Calculated properties

r2SCAN+rVV10 run on orthorhombic Ag₃Sn (001) deposited on rhombohedral KPrO₂ (0001) finished: shortest distance across the interface = 3.20 angstrom, interfacial dipole = 2.52 eV
r2SCAN+rVV10 run on Fm-3m NiSi2(110) on F-43m CdTe(110) finished: shortest distance across the interface = 2.65 angstrom, interfacial dipole = 0.280 eV
r2SCAN+rVV10 run on 3C-Ag (111) deposited on hexagonal MoSe₂ (0001) finished: shortest distance across the interface = 2.89 angstrom, interfacial dipole = 0.147 eV
r2SCAN+rVV10 run on Cmcm LaRh(010) on I4/mmm BaO2(001) finished: shortest distance across the interface = 2.10 angstrom, interfacial dipole = 0.613 eV
r2SCAN+rVV10 run on cubic HfC (100) deposited on cubic CaO (100) finished: shortest distance across the interface = 2.35 angstrom, interfacial dipole = 2.72 eV
r2SCAN+rVV10 run on pyrite-type PdAs₂ (100) deposited on orthorhombic PtGeSe (010) finished: shortest distance across the interface = 2.53 angstrom, interfacial dipole = -0.393 eV
r2SCAN+rVV10 run on 3C-Ag (111) deposited on antifluorite K₂Te (111) finished: shortest distance across the interface = 3.10 angstrom, interfacial dipole = 2.54 eV
r2SCAN+rVV10 run on face-centered cubic Pt (100) deposited on L-Mg₂NF (001) finished: shortest distance across the interface = 2.19 angstrom, interfacial dipole = 2.51 eV
r2SCAN+rVV10 run on tetragonal Sr₂ZnN₂ (001) deposited on cubic Si (100), fit 2 finished: shortest distance across the interface = 1.70 angstrom, interfacial dipole = -3.03 eV
r2SCAN+rVV10 run on P-3m1 MgBr2(0001) on Fd-3m Si(100), fit 4 finished: shortest distance across the interface = 3.62 angstrom, interfacial dipole = -0.410 eV
r2SCAN+rVV10 run on hexagonal NbB₂ (0001) deposited on SiC (111)B [F4̄3m], fit 2 finished: shortest distance across the interface = 2.36 angstrom, interfacial dipole = -0.647 eV
r2SCAN+rVV10 run on hexagonal VB₂ (101̄1) deposited on TiO₂ (101) [I4₁/amd] finished: shortest distance across the interface = 1.41 angstrom, interfacial dipole = -0.355 eV
r2SCAN+rVV10 run on P4/nmm CuMnAs(100) on Pnma CuSbS2(001) finished: shortest distance across the interface = 2.29 angstrom, interfacial dipole = -0.662 eV
r2SCAN+rVV10 run on tetragonal MoSi₂ (110) deposited on hexagonal NiSb (0001) finished: shortest distance across the interface = 2.21 angstrom, work function difference (MoSi₂ minus NiSb) = -0.462 eV
r2SCAN+rVV10 run on Fe2P-type Pd₂Si (101̄0) deposited on 4H SiC (101̄0) finished: shortest distance across the interface = 1.91 angstrom, interfacial dipole = -0.328 eV
r2SCAN+rVV10 run on I41md NbAs(103) on P-4m2 AlGaAs2(100) [zincblende (110)], fit 2 finished: shortest distance across the interface = 2.42 angstrom, interfacial dipole = 0.280 eV
r2SCAN+rVV10 run on tetragonal TaMoN (001) deposited on orthorhombic TiP₂S₆ (110) finished: shortest distance across the interface = 2.57 angstrom, interfacial dipole = -2.53 eV
r2SCAN+rVV10 run on rhombohedral perovskite PrAlO₃ (011̄2) deposited on cubic Si (100), fit 3 finished: shortest distance across the interface = 1.65 angstrom
r2SCAN+rVV10 run on Fm-3m NdTe(100) on I-42d CuInTe2(001) finished: shortest distance across the interface = 3.07 angstrom, interfacial dipole = -2.19 eV
r2SCAN+rVV10 run on I4/mmm WSi2(001) on Fm-3m SrO(100) finished: shortest distance across the interface = 1.68 angstrom, interfacial dipole = 2.87 eV
r2SCAN+rVV10 run on hexagonal Hf (101̄0) deposited on orthorhombic CdP₂ (100), fit 2 finished: shortest distance across the interface = 2.46 angstrom, interfacial dipole = 0.336 eV
r2SCAN+rVV10 run on Pm-3m TiRu(110) on F-43m CdS(110) finished: shortest distance across the interface = 2.44 angstrom, interfacial dipole = 0.402 eV
r2SCAN+rVV10 run on D8m W₅Si₃ (100) deposited on rhombohedral MgCN₂ (011̄2) finished: shortest distance across the interface = 2.25 angstrom, interfacial dipole = 1.47 eV
r2SCAN+rVV10 run on orthorhombic AuSn₄ (110) deposited on cubic BeS (110) finished: shortest distance across the interface = 2.78 angstrom, interfacial dipole = -0.246 eV
r2SCAN+rVV10 run on tetragonal ZnF₂ (100) deposited on cubic Si (100), fit 2 finished: shortest distance across the interface = 1.67 angstrom, interfacial dipole = 0.223 eV
r2SCAN+rVV10 run on hexagonal Ti₂AlC (0001) deposited on zinc-blende BN (100), fit 2 finished: shortest distance across the interface = 1.94 angstrom, interfacial dipole = -2.07 eV
r2SCAN+rVV10 run on orthorhombic WP₂ (021) deposited on rhombohedral MgPSe₃ (0001) finished: shortest distance across the interface = 3.35 angstrom, interfacial dipole = 0.276 eV
r2SCAN+rVV10 run on Fm-3m Co2MnSi(110) on Pm-3m KTaO3(110) finished: shortest distance across the interface = 1.90 angstrom, interfacial dipole = 0.771 eV
r2SCAN+rVV10 run on body-centered cubic K (100) deposited on orthorhombic GeF₂ (100) finished: shortest distance across the interface = 2.54 angstrom, interfacial dipole = -0.741 eV
r2SCAN+rVV10 run on body-centered cubic K (110) deposited on antifluorite K₂S (111) finished: shortest distance across the interface = 3.38 angstrom, interfacial dipole = 1.63 eV
r2SCAN+rVV10 run on Fm-3m NbN(100) on I-42d AgGaSe2(101) finished: shortest distance across the interface = 2.73 angstrom, interfacial dipole = -2.26 eV
r2SCAN+rVV10 run on Fm-3m Ca(111) on Fm-3m CeO2(111) finished: shortest distance across the interface = 2.45 angstrom, interfacial dipole = -1.19 eV